HSE06 gives molybdenum at the indium position in bixbyite In₂O₃ (Ia3̄) (charge +2, spin 1/2, on the In site with 6 O at a mean 2.19 Å, about C2 symmetry, nucleus: In with 6 O at 2.11 to 2.29 Å, 3.39 Å from the atom with the most spin, mean of 2 alike) (remark: the isotropic part lacks core polarization) an isotropic part of the ¹¹⁵In hyperfine interaction of 200 MHz and a b(¹¹⁵In) (A∥ = a + 2b) of 5.17 MHz.